Computed values

rev-vdW-DF2 predicts that the reaction Mo(EtCp)* → Mo(cyclo[C(CHCH3)CHCHCHCH])* + H* on Mo(110) (remark: this method missed its lab check) has an activation barrier relative to the adsorbed reactant of 0.27 eV.
LAK on r²SCAN geometries gives an In atom (bonded to 6 O; 3.76 Å from the defect) at interstitial H (charge -1; as a hydroxyl; nearest metals In at 2.6 Å, Zn at 2.6 Å, Ga at 2.7 Å, Ga at 2.8 Å and In at 3.0 Å) in InGaZnO₄ (amorphous) (remark: such values missed their lab check, which had only other elements; a learned potential made the glass; metals trap two of the electrons, and in HSE06 such forms are almost never as stable as charge +1; includes a lasting rearrangement of the glass; the sign means little, as η is near 1) a ¹¹⁵In NQCC (C_Q) of -133 MHz.
r²SCAN+rVV10 gives Pca2₁ ZrO₂ with 6.25% Gd on cation sites, compensated by vacancies on 1.56% of O sites ((001) layer strained biaxially by -3%, random alloy modelled by a single Zr₃₀Gd₂O₆₃ SQS, no domain walls, long axis as 1 and polarization direction as 3, fluorite taken as the nonpolar reference) (remark: functionals disagree widely) an e33 (clamped-ion) of 0.66 C m⁻² and an internal-strain term of e33 of -0.38 C m⁻².
DFT-r2SCAN gives a Zn atom (bonded to 5 O; 2.51 Å from the defect) at interstitial H (charge -1; as a hydroxyl; nearest metals Zn at 2.5 Å, Ga at 2.5 Å, Ga at 2.6 Å, Ga at 2.8 Å and Ga at 3.2 Å) in amorphous In-Ga-Zn oxide (In:Ga:Zn = 2:3:1) (remark: not checked against measurements; a learned potential made the glass; metals trap two of the electrons, and in HSE06 such forms are almost never as stable as charge +1; without the cell's charged background, about 0.2 eV higher per unit of positive charge; with the core hole its sign may differ) a Zn 1s binding energy shift without final-state effects, relative to the Zn average in the defect-free film of -0.11 eV and an initial-state contribution to the Zn 1s binding energy shift, referenced to the same atom with no defect present of 0.35 eV.
DFT-r2SCAN gives LaHg₃ (P6₃/mmc) (r²SCAN geometry) a ballistic-limit conductance per cross-sectional area, current crossing the (0001) plane of 0.487 ×10¹⁵ S/m², a ballistic-limit conductance per cross-sectional area, current crossing the (10-10) plane of 0.489 ×10¹⁵ S/m², a ballistic-limit conductance per cross-sectional area, current crossing the (11-20) plane of 0.498 ×10¹⁵ S/m² and a ballistic-limit conductance per cross-sectional area, current crossing the (10-11) plane of 0.485 ×10¹⁵ S/m².
r²SCAN+rVV10 gives the reaction O-TaCl4* + AlMe3 → O-TaMeCl3* + AlMe2Cl (ligand swap with a co-reactant; following O-H* + TaCl5 → O-TaCl4* + HCl; the grafted Ta is bonded to one O and one OH of the surface) on α-cristobalite SiO₂(101) with single silanols (one OH per surface Si) at 4.9 per nm² (slab model with a 1.63 nm² lateral cell) a TS distance between the Ta and C atoms that become bonded of 2.25 Å, a TS distance between the Al and Cl atoms that become bonded of 2.20 Å, a d(C–Al) at the TS (bond cleaved) of 2.49 Å, a d(Ta–Cl) at the TS (bond cleaved) of 2.66 Å and a minimum possible magnitude of the imaginary frequency at the saddle point of 63 cm-1.
harmonic transition-state theory on r²SCAN+rVV10//rev-vdW-DF2 gives the reaction Co(iPr-amd)2* + H* → Co(iPr-amd)* + HiPr-amd* on Si-terminated CoSi2(111) (HiPr-amd: N,N'-diisopropylacetamidine, iPr-amd: N,N'-diisopropylacetamidinate) (remark: the same calculation in rev-vdW-DF2 missed its lab check on barriers; the path may rise further; the barrier may be far too high, as the path may not begin at the reactant's lowest pose; only an estimate, as no saddle converged) a base-10 logarithm of the per-site forward rate constant in s⁻¹ at 200 °C and unit coverages of -3.2, a base-10 logarithm of the per-site forward rate constant in s⁻¹ at 300 °C and unit coverages of -0.1, a base-10 logarithm of the per-site forward rate constant in s⁻¹ at 400 °C and unit coverages of 2.1 and a base-10 logarithm of the per-site reverse rate constant in s⁻¹ at 300 °C and unit coverages of -16.4.
CCSD(T)//ωB97X-D3(BJ) predicts that the electron-induced loss of a singly charged chlorine cation from gas-phase CCl₂I₂ leaving neutral CClI₂ and 2 free electrons has a thermodynamic threshold energy at 0 K of 15.71 eV.
harmonic transition-state theory on RPBE//rev-vdW-DF2 gives the reaction CHCCC* → CHC* + C2* on Ru(0001) a decadic logarithm of the forward rate coefficient in s⁻¹ at 200 °C of -0.4, a decadic logarithm of the forward rate coefficient in s⁻¹ at 300 °C of 1.9, a decadic logarithm of the forward rate coefficient in s⁻¹ at 400 °C of 3.5 and a base-10 logarithm of the per-site reverse rate constant in s⁻¹ at 300 °C and unit coverages of 0.2.
r²SCAN+rVV10 predicts that P21/c ZrO₂ with 6.25% of the cations replaced by Al and 6.25% by Ta (σ = 0, single SQS configuration, Zr₂₈Al₂Ta₂O₆₄) (remark: not checked against measurements) has a bulk modulus (Voigt–Reuss–Hill average) of 195 GPa and a polycrystalline shear modulus in the Hill approximation of 86 GPa.
DFT (LDA) gives planar-constrained hexagonal h-AlN with 16.7% of the cations replaced by Li and 16.7% by V (σ = 0, single SQS configuration, Al₃₂Li₈V₈N₄₈) (remark: not checked against measurements; a structure wasn't relaxed in its final electronic state; a structure has almost no gap, so the k-mesh may be too coarse; an electronic state is unsure; sensitive to the k-mesh or electronic state) an energy difference from the wurtzite phase, E − E_wurtzite of -11.2 meV per formula unit.
DFT-r2SCAN gives Pca2₁ HfO₂ with 6.25% Al on cation sites, compensated by vacancies on 1.56% of O sites ((001) layer strained biaxially by -1%, random alloy modelled by a single Hf₃₀Al₂O₆₃ SQS, no domain walls, long axis as 1 and polarization direction as 3, fluorite taken as the nonpolar reference) (remark: not checked against measurements) a piezoelectric tensor component e33 of -1.06 C m⁻², a piezoelectric tensor component e31 of -1.77 C m⁻², a piezoelectric tensor component e32 of -1.59 C m⁻², a piezoelectric tensor component e15 of -0.33 C m⁻² and a piezoelectric tensor component e24 of 0.91 C m⁻².